## La2Pt4ZnAl3 in P-4m2, tetragonal
r2SCAN results
cell volume per atom: 19.5 Å3/atom

## Ti3Rh2In3 in P-62m
r2SCAN results
unscreened free-electron (Drude) plasma energy: 2.48 eV
minimum principal-axis bare plasma energy ħω_p,min: 1.81 eV
energy of the lowest plasmon mode: 13.41 eV
opaque-surface solar absorptance α_sol: 41 %
daylight transmittance of a 10 nm film: 21 %
hyperbolic bandwidth: 0.00 eV

## CoNiAl2 in P4/mmm, tetragonal
r2SCAN results
resistivity–mean free path product along the worst axis: 11.3 ×10⁻¹⁶ Ω m²
transport spin polarization P_t: 53 %

## Mg2(PO4)(OH)·3H2O in P21/c
r2SCAN results
NN H–O separation: 0.96 Å
NN P–O separation: 1.54 Å
NN Mg–O separation: 2.04 Å

## PbInTiBr6 in P1
r2SCAN+U+rVV10 results
m_e* (15° from [001]): 4.5 mₑ
effective mass m_n* for electrons 16° away from [1−11]: 8.9 mₑ
effective mass m_n* for electrons 10° away from [110]: 9.7 mₑ

## ordered W0.0625Mo0.9375 in Cmmm, orthorhombic
r2SCAN results
unscreened free-electron (Drude) plasma energy: 8.20 eV
energy of the lowest plasmon mode: 11.13 eV
opaque-surface solar absorptance α_sol: 34 %
daylight transmittance of a 10 nm film: 13 %
hyperbolic bandwidth: 0.00 eV
absorptive part ε_2 of the interband dielectric function averaged from 800 to 2500 nm: 19

## Ti6IrGe2 in P-62m, hexagonal
r2SCAN results
density of states at the Fermi energy: 0.57 per eV per atom

## Lu2Ni21B6 in Fm-3m, cubic
r2SCAN results
cell volume per atom: 10.1 Å3/atom

## BaCaAgZn in Amm2, orthorhombic
r2SCAN results
abs(C_Q) for Ca: 1.35 MHz
max. NQR freq. (Ca): 0.274 MHz
V_zz(Ag): -6.56 ×10²¹ V/m²
silver electric field gradient (EFG) asymmetry parameter: 0.07
V_zz(Zn): 3.50 ×10²¹ V/m²
zinc electric field gradient (EFG) asymmetry parameter: 0.15

## YAl4 in Imma, orthorhombic
r2SCAN results
distance between nearest aluminum atoms: 2.62 Å
NN Y–Al separation: 3.08 Å

## Y2Rh5Ga2Bi in P4/mbm
r2SCAN results
formation enthalpy: -0.79 eV/atom

## MgCoCm2O6 in P21/c, monoclinic
r2SCAN+U results
valence-band separation E_v1 − E_v2 within the VBM spin channel: 0.00 eV

## La3Mg4Pd4 in Immm, orthorhombic
r2SCAN results
Fermi-level DOS projected onto La 5d orbitals (per eV per La atom): 1.04
Fermi-level DOS projected onto La 4f orbitals (per eV per La atom): 0.10
Fermi-level DOS projected onto Pd 4d orbitals (per eV per Pd atom): 0.11

## Mg2Zn15Al2 in R-3m, rhombohedral
r2SCAN results
CIELAB lightness L*: 92
CIELAB a*: -1
b* coordinate in CIELAB colour space: -1
CIELAB chroma C*: 1

## Y2Ni2Al3 in C2/m
r2SCAN results
cell volume per atom: 18.0 Å3/atom

## BaAu2As2 in C2/m
r2SCAN results
absorptive part ε_2 of the interband dielectric function averaged from 800 to 2500 nm: 22